| compound | system | functional | remark | stable charge with the Fermi level at the VBM of In0.5Ga0.5As [e] | stable charge with the Fermi level at the CBM of In0.5Ga0.5As [e] |
|---|---|---|---|---|---|
| P-for-In substitution near the interface of pseudomorphic In0.5Ga0.5As on InP(001) | 6.8 Å into the InP from interface 1, at a site bonded to 4 P | hybrid DFT (HSE06) | one site in one model; shallow levels aren't counted | 2 | 1 |